Calculated properties

Sr3MoN4(310) in C2/c / DFT-r2SCAN / surface energy σ: 0.79 J/m^2
LiMn2Ni9(113) in P4/mmm / DFT-r2SCAN / surface energy σ: 1.99 J/m^2
zinc blende cadmium(II) sulfide(110) in F-43m / r2SCAN+rVV10 / surface energy σ: 0.58 J/m^2
Sr3MgSi8(11-23) in R32 / DFT-r2SCAN / surface energy σ: 0.77 J/m^2
Mg2PdIn in F-43m, (100) surface / DFT-r2SCAN / surface energy σ: 0.77 J/m^2
NbPtSi(001) in Pnma / DFT-r2SCAN / surface energy σ: 2.32 J/m^2
barium gallate (BaGa2O4) in P6_3, (10-12) surface plane / DFT-r2SCAN / surface energy σ: 1.19 J/m^2
CeIrAl4Si2(001) in P4/mmm / DFT-r2SCAN / surface energy σ: 1.15 J/m^2
Pr3In2Sn3 in Cmcm, (001) surface / DFT-r2SCAN / surface energy σ: 0.99 J/m^2
SrCo2In9(21-31) in P6/mmm, NM calculation / DFT-r2SCAN / surface energy σ: 0.78 J/m^2
Ba3Nb4O12(211) in Im-3m / DFT-r2SCAN / surface energy σ: 1.17 J/m^2
TiP-type zirconium monophosphide(10-12) / DFT-r2SCAN / surface energy σ: 1.69 J/m^2
V12CrSi3(114) in Pmmm / DFT-r2SCAN / surface energy σ: 2.60 J/m^2
YMg2In3(013) in Pmmm / DFT-r2SCAN (remark: perhaps lowered by a distortion) / surface energy σ: 0.70 J/m^2
BaHg2Sn2 in C2/m, (40-1) surface / DFT-r2SCAN / surface energy σ: 0.49 J/m^2
Cu2BeSnS4(112) in I-42m / DFT-r2SCAN (remark: may be polar) / surface energy σ: 0.51 J/m^2
ordered In0.75Al0.25Sb(100) in P-43m / DFT-r2SCAN / surface energy σ: 0.61 J/m^2
HfZrO(111) in Pmn2_1 / DFT-r2SCAN / surface energy σ: 1.79 J/m^2
strontium yttrium niobate (Sr2YNbO6) in Fm-3m, (311) surface plane / r2SCAN+rVV10 (remark: perhaps lowered by a distortion) / surface energy σ: 1.33 J/m^2
In4Te(310) in I4/m / r2SCAN+rVV10 (remark: perhaps lowered by a distortion) / surface energy σ: 0.38 J/m^2
ZnGaAsTe(11-20) in R3m / r2SCAN+rVV10 / surface energy σ: 0.58 J/m^2
V3N2 in Pmn21, (110) surface / DFT-PBEsol / surface energy σ: 2.71 J/m^2
CaAgGa6(112) in P4/mmm / DFT-r2SCAN / surface energy σ: 0.78 J/m^2
Hf3O3N2(010) in Cmcm / DFT-r2SCAN / surface energy σ: 1.29 J/m^2